Calculated properties

AgHg2AlSe4 (I-42m)
functional: r2SCAN+rVV10
net magnetic moment: 0.00 μB/atom